r2SCAN meta-GGA run on Ti₂Co₃Sn₂ (space group R3m, rhombohedral) finished: lattice parameter along the a axis = 4.230 Å, unit-cell parameter c = 20.52 Å
r2SCAN meta-GGA run on LaNiO2 (space group P4/mmm), Sn substituting for Ni, 1 in 8 finished: lattice parameter along the a axis = 4.007 Å, unit-cell parameter c = 3.358 Å, average nearest-neighbor distance at the 4-coordinate dopant site = 2.131 Å, per-atom volume change ΔV/V_0 = 2.614 %
r2SCAN meta-GGA run on FeRh₂In (space group Fm3̄m, cubic), Cu_{Rh}, substituted fraction x = 1/16 finished: lattice parameter along the a axis = 6.205 Å, average nearest-neighbor distance at the 8-coordinate dopant site = 2.671 Å, per-atom volume change ΔV/V_0 = -0.080 %
r2SCAN meta-GGA run on Zr₄PtCu (space group P2/m, monoclinic) finished: lattice parameter along the a axis = 4.632 Å, b lattice parameter = 4.634 Å, unit-cell parameter c = 5.983 Å, calculated density = 8.745 g cm⁻³, mean NN distance = 2.876 Å, mean interatomic distance between zirconium and its 13 nearest neighbouring atoms = 3.118 Å